tetragonal Fe4ZrCaSi4 (P4/mmm), Al_{Si} (5-fold site), 1/16 substitution by PBEsol+DMFT → largest lasting magnetic moment of any d shell in the paramagnetic regime 0.699 μ_B, largest instantaneous d-shell moment m_inst 1.812 μ_B
monoclinic Y6BSe3S2(010) slab (C2/m), film thickness 5.9 Å by HSE06 → density of states within about 0.2 eV of the Fermi energy 0.401 states/eV per atom
tetragonal GaPd2Y3 (P4/mmm), Ti_{Y} (8-fold site), 1/12 substitution by GAM → density of states within about 0.4 eV of the Fermi energy 0.808 states/eV per atom
cubic BiSnCu (F-43m), In_{Sn}, 1/8 substitution by r²SCAN (remark: doubtful) → ΔE_sub -0.46 eV